Calculated properties

| Crystal | Symmetry | Case | Functional | Remark | Result | measured |
|---|---|---|---|---|---|---|
| TiHfSi$_{4}$ | Amm2 | - | GGA-PBE | - | unit cell dimension a 3.619 Å; b 3.612 Å; c lattice constant 14.12 Å; ρ 6.095 g/cm3; mean nearest-neighbour distance 2.538 Å; minimum nearest-neighbour distance 2.409 Å | - |
| V | Im-3m | - | r²SCAN | - | unit cell dimension a 2.985 Å | a = 3.04 Å (bcc, 298 K) |
| Hg$_{2}$CdTe$_{3}$ | C2 | Cu on the Hg site, sublattice concentration 1/8 | r²SCAN | - | unit cell dimension a 7.803 Å; b 4.716 Å; c lattice constant 10.34 Å; mean distance between the dopant and its 2 nearest neighbours 2.525 Å; relative change in mean atomic volume -3.419 % | - |
| NiFe$_{2}$ | I4/mmm | -0.5% biaxial strain in the (001) plane | DFT-LDA | - | unit cell dimension a 2.387 Å; c lattice constant 10.88 Å | - |
| full-Heusler Co$_{2}$MnSi | - | Zn on the Si site, sublattice concentration 1/8 | GGA-PBEsol | - | unit cell dimension a 5.562 Å; mean distance between the dopant and its 8 nearest neighbours 2.467 Å; relative change in mean atomic volume 0.128 % | - |
| SnTaBa$_{2}$O$_{6}$ | P4/mmm | Nb on the Ta site, sublattice concentration 1/4 | GGA-PBE | - | unit cell dimension a 4.191 Å; c lattice constant 8.525 Å; mean distance between the dopant and its 6 nearest neighbours 2.076 Å; relative change in mean atomic volume -0.268 % | - |
| chalcopyrite cadmium tin arsenide | - | Al on the Cd site, 12.5% Al doping | r²SCAN | - | unit cell dimension a 6.134 Å; c lattice constant 12.00 Å; mean distance between the dopant and its 4 nearest neighbours 2.495 Å; relative change in mean atomic volume -0.595 % | - |
| FeRu | Pm$\bar{3}$m | - | GGA-PBE | - | unit cell dimension a 2.960 Å; ρ 10.04 g/cm3; mean nearest-neighbour distance 2.564 Å; minimum nearest-neighbour distance 2.564 Å | - |
| GeSi$_{7}$C$_{8}$ | P3m1 | P on the Si site (site 7 of 7), 14.3% P doping | GGA-PBE | - | unit cell dimension a 3.126 Å; c lattice constant 20.22 Å; mean distance between the dopant and its 4 nearest neighbours 1.863 Å; relative change in mean atomic volume -0.611 % | - |
| Zn$_{2}$HgCd$_{2}$S$_{5}$ | R3m | Ag on the Zn site (site 2 of 2), sublattice concentration 1/8 | r²SCAN | - | unit cell dimension a 4.017 Å; c lattice constant 49.86 Å; mean distance between the dopant and its 4 nearest neighbours 2.527 Å; relative change in mean atomic volume 0.602 % | - |
| lanthanum hexaboride | Pm$\bar{3}$m | Zr on the La site, sublattice concentration 1/8 | r²SCAN | - | unit cell dimension a 4.146 Å; mean distance between the dopant and its 24 nearest neighbours 3.093 Å; relative change in mean atomic volume -0.420 % | - |
| VTi$_{3}$O$_{8}$ | Cmmm | Bi on the Ti site (site 1 of 2), sublattice concentration 1/6 | GGA-PBEsol | - | unit cell dimension a 6.527 Å; b 6.656 Å; c lattice constant 6.001 Å; mean distance between the dopant and its 6 nearest neighbours 2.249 Å; relative change in mean atomic volume 6.596 % | - |
| In$_{2}$Ag$_{9}$Au | P4/mmm | - | GGA-PBEsol | - | unit cell dimension a 4.105 Å; c lattice constant 12.37 Å | - |
| YNbO4 | P21 | - | GGA-PBEsol | - | unit cell dimension a 5.158 Å; b 5.177 Å; c lattice constant 5.333 Å; ρ 5.788 g/cm3; mean nearest-neighbour distance 2.016 Å; conventional unit cell angle β 98.01 deg | YNbO4 (β-fergusonite, C2/c): density = 5.57 g/cm³ (calculated from cell) |
| SnSiGe$_{2}$ | P3m1 | Nb on the Sn site, (0001)-oriented, in-plane biaxial strain of +2%, 1 of 9 sites doped | DFT-LDA | - | unit cell dimension a 4.146 Å; c lattice constant 6.707 Å; mean distance between the dopant and its 4 nearest neighbours 2.497 Å; relative change in mean atomic volume 0.124 % | - |
| CrMo$_{3}$N$_{4}$ | P$\bar{6}$m2 | C on the N site (next to 6 Mo), sublattice concentration 1/16 | GGA-PBE | doubtful | unit cell dimension a 2.824 Å; c lattice constant 11.15 Å; mean distance between the dopant and its 6 nearest neighbours 2.162 Å; relative change in mean atomic volume 0.233 % | - |
| Al$_{2}$InSc$_{2}$N$_{5}$ | R$\bar{3}$m | Zr on the Sc site, 12.5% Zr doping | GGA-PBEsol | - | unit cell dimension a 3.087 Å; c lattice constant 37.68 Å; mean distance between the dopant and its 6 nearest neighbours 2.211 Å; relative change in mean atomic volume 0.449 % | - |
| Mo$_{2}$W$_{2}$Nb | Fmmm | - | GGA-PBEsol | - | unit cell dimension a 3.161 Å; b 4.475 Å; c lattice constant 22.43 Å; ρ 13.65 g/cm3; mean nearest-neighbour distance 2.713 Å; minimum nearest-neighbour distance 2.702 Å | - |
| YSc3InN5 | R3m | - | GGA-PBEsol | - | unit cell dimension a 3.255 Å; c lattice constant 39.49 Å | - |
| Li2Pd4ZnSn | R-3m | indium dopant on a zinc site, 1 out of 4 | r²SCAN | - | unit cell dimension a 4.373 Å; c lattice constant 21.45 Å; mean distance between the dopant and its 8 nearest neighbours 2.725 Å; relative change in mean atomic volume 1.839 % | - |
| Ge$_{2}$Sc$_{2}$Se$_{5}$ | P$\bar{3}$m1 | - | rev-vdW-DF2 | - | unit cell dimension a 3.913 Å; c lattice constant 15.93 Å; ρ 4.951 g/cm3; mean nearest-neighbour distance 2.718 Å; average spacing between neighboring layers 15.93 Å | - |
| WNb$_{2}$CN$_{2}$ | P3m1 | S on the N site (next to 6 Nb), sublattice concentration 1/8 | GGA-PBEsol | - | unit cell dimension a 2.955 Å; c lattice constant 8.670 Å; mean distance between the dopant and its 6 nearest neighbours 2.330 Å; relative change in mean atomic volume 3.488 % | - |
| HfTi3O8 | P2/m | Ta substituting for Ti (site 1 of 2), 1 in 6 | GGA-PBEsol | - | unit cell dimension a 4.676 Å; b 3.035 Å; c lattice constant 9.345 Å; mean distance between the dopant and its 6 nearest neighbours 1.990 Å; relative change in mean atomic volume 1.955 % | - |
| Ca$_{6}$As$_{2}$Cl$_{3}$Br$_{3}$ | P$\bar{4}$m2 | I on the Cl site (site 2 of 2), sublattice concentration 1/6 | GGA-PBEsol | - | unit cell dimension a 5.841 Å; c lattice constant 11.52 Å; mean distance between the dopant and its 4 nearest neighbours 3.047 Å; relative change in mean atomic volume 1.846 % | - |